Simulation summary

| compound | space group | theory | width of the photon-energy range with hyperbolic dispersion [eV] | average interband ε₂ between 800 and 2500 nm |
|---|---|---|---|---|
| Y2IrAu3Ga4 | P-4m2, #115 | DFT-r2SCAN | 0.00 | 32 |
| YPtSn4 | Cmcm, #63 | DFT-r2SCAN | 0.00 | 41 |
| Ca3Au4Zn2 | C2/m | DFT-r2SCAN | 0.00 | 29 |
| Mg3Pd2Ga3 | Cmcm | DFT-r2SCAN | 0.00 | 47 |